1. Bi2O2Se(112) (I4/mmm) covered by InGaO3(0001) (P63/mmc): r2SCAN+rVV10 with HSE06 band edges (remark: this method missed its lab check) E_c(InGaO3) - E_c(Bi2O2Se) 0.48 eV
2. KMnF3(110) (Pm-3m) covered by BiInO3(010) (Pna21): r2SCAN+rVV10 with HSE06 band edges E_c(BiInO3) - E_c(KMnF3) -1.65 eV
3. SiGe(110) (F-43m) covered by CuGaSe2(110) (I-42d): r2SCAN+rVV10 with HSE06 band edges (remark: not checked against measurements) E_c(CuGaSe2) - E_c(SiGe) -0.32 eV
4. Cu2HgGeS4(001) (I-42m) covered by Bi2GeO5(100) (Cmc21): r2SCAN+rVV10 with HSE06 band edges E_c(Bi2GeO5) - E_c(Cu2HgGeS4) -0.63 eV
5. Dy2O3(110) (Ia-3) covered by PbSe(110) (Fm-3m): r2SCAN+rVV10 with HSE06 band edges (remark: 4f levels left out; this method missed its lab check) E_c(PbSe) - E_c(Dy2O3) -2.97 eV
6. PbF2(111) (Fm-3m) covered by SiO2(001) (P41212): r2SCAN+rVV10 with HSE06 band edges (remark: this method missed its lab check) E_c(SiO2) - E_c(PbF2) 1.00 eV
7. Pb2ZrTiO6(110) (I4mm) [perovskite (100)] covered by PtP2(100) (Pa-3): r2SCAN+rVV10 with HSE06 band edges (remark: this method missed its lab check) E_c(PtP2) - E_c(Pb2ZrTiO6) 0.58 eV
8. CsAuCl3(112) (I4/mmm) covered by Sb2TeSe2(0001) (R3m): r2SCAN+rVV10 with HSE06 band edges (remark: this method missed its lab check) E_c(Sb2TeSe2) - E_c(CsAuCl3) 0.11 eV
9. CaMoO4(001) (I41/a) covered by Bi4Si3O12(100) (I-43d): r2SCAN+rVV10 with HSE06 band edges (remark: this method missed its lab check) E_c(Bi4Si3O12) - E_c(CaMoO4) 0.57 eV
10. Ga2AsP(112) (P-4m2) [zincblende (110)] covered by BiAlO3(11-20) (R3c): r2SCAN+rVV10 with HSE06 band edges (remark: this method missed its lab check) E_c(BiAlO3) - E_c(Ga2AsP) -0.56 eV
11. SrHfO3(010) (Pnma) covered by PbS(100) (Fm-3m): r2SCAN+rVV10 with HSE06 band edges (remark: this method missed its lab check) E_c(PbS) - E_c(SrHfO3) -2.55 eV
12. LaAlO3(11-20) (R-3c) covered by PbSe(110) (Fm-3m): r2SCAN+rVV10 with HSE06 band edges (remark: this method missed its lab check) E_c(PbSe) - E_c(LaAlO3) -2.40 eV
13. GaP(110) (F-43m) covered by Bi2Te2S(0001) (R-3m): r2SCAN+rVV10 with HSE06 band edges (remark: this method missed its lab check) E_c(Bi2Te2S) - E_c(GaP) -2.06 eV
14. Pcca BiGaO3(001) on I-43d Bi4Ge3O12(100): r2SCAN+rVV10 with HSE06 band edges E_c(BiGaO3) - E_c(Bi4Ge3O12) -1.13 eV
15. Bi2O2Se(101) (I4/mmm) covered by Tm2O2S(0001) (P-3m1): r2SCAN+rVV10 with HSE06 band edges (remark: 4f levels left out) E_c(Tm2O2S) - E_c(Bi2O2Se) 2.95 eV
16. Al6Ge5(10-11) (R-3c) covered by BiNbO4(010) (Pnna): r2SCAN+rVV10 with HSE06 band edges (remark: this method missed its lab check) E_c(BiNbO4) - E_c(Al6Ge5) 0.33 eV
17. Pb2ZrTiO6(110) (I4mm) [perovskite (100)] covered by NaInSe2(10-14) (R-3m): r2SCAN+rVV10 with HSE06 band edges (remark: this method missed its lab check) E_c(NaInSe2) - E_c(Pb2ZrTiO6) -0.64 eV
18. Ge(100) (Fd-3m) covered by MgGeP2(001) (I-42d): DFT-HSE06 (remark: this method missed its lab check) E_c(MgGeP2) - E_c(Ge) 0.26 eV
19. YAlO3(100) (Pnma) covered by Bi4Ge3O12(110) (I-43d): r2SCAN+rVV10 with HSE06 band edges E_c(Bi4Ge3O12) - E_c(YAlO3) -2.90 eV
20. HgCdTe2(001) (P-4m2) [zincblende (100)] covered by BiF3(010) (Pnma): r2SCAN+rVV10 with HSE06 band edges (remark: this method missed its lab check) E_c(BiF3) - E_c(HgCdTe2) 0.61 eV
21. RbLuSe2(0001) (R-3m) covered by BiPO4(0001) (P3121): r2SCAN+rVV10 with HSE06 band edges E_c(BiPO4) - E_c(RbLuSe2) -0.48 eV
22. PbSe(110) (Fm-3m) covered by ScNbO4(110) (P2/c): r2SCAN+rVV10 with HSE06 band edges (remark: this method missed its lab check) E_c(ScNbO4) - E_c(PbSe) 1.33 eV
23. CrGeTe3(0001) (R-3) covered by Cs2PtCl6(111) (Fm-3m): r2SCAN+rVV10 with HSE06 band edges (remark: this method missed its lab check) E_c(Cs2PtCl6) - E_c(CrGeTe3) 0.18 eV
24. BiTaO4(010) (Pnna) covered by K2Se(110) (Fm-3m): r2SCAN+rVV10 with HSE06 band edges (remark: this method missed its lab check) E_c(K2Se) - E_c(BiTaO4) 0.77 eV